Calculated properties

- CsKPtP2 [Pmma, No. 51]: hybrid DFT (HSE06) computed energy band gap 1.4 eV
- BaSr2WO6 [R3, No. 146]: hybrid DFT (HSE06) computed energy band gap 4.5 eV